Computed values

crystal  case  theory  average Born effective charge of O perpendicular to the c axis [e]  mean Z*∥(O), parallel to c [e]
Be-doped wurtzite Zn0.67Mg0.33O with Be on 4.17% of cation sites  zero external stress, random alloy modelled by one Zn30Mg16Be2O48 SQS  r2SCAN+rVV10  -1.96  -2.02